First-principles data

compound; system; theory; nearest-neighbor distance from adsorbate Ru to surface Ru [Å]; shortest C-Ru distance (adsorbate C, surface Ru) [Å]; r_max(Ru–C), adsorbate-internal bonds [Å]; d_max(C-C) within the adsorbate [Å]
Ru(cyclo[CCHCHCHCHCH])(chd) adsorbed on Ru(0001) precovered with 7.5 CO per nm²; 1.59 nm² cell, chd: 1,3-cyclohexadiene; rev-vdW-DF2; 2.48; 2.16; 2.20; 1.54